Computed values

r2SCAN run on cubic TiTaNb2 intermetallic (space group No. 216) finished: shear modulus = 29.6 GPa, Young's modulus = 83.3 GPa, Poisson ratio = 0.41, density = 9.64 g/cm³, hydrostatic bulk modulus = 154 GPa, universal anisotropy index = 0.11